{"compound": "ordered Cs₀.₅Rb₀.₅CaAs", "space_group": "P4mm", "method": "r2SCAN+rVV10", "cell volume per atom [Å³/atom]": 35}
{"compound": "CaNi₂Zn₄", "space_group": "I4/mmm", "method": "DFT (r2SCAN)", "cell volume per atom [Å³/atom]": 14}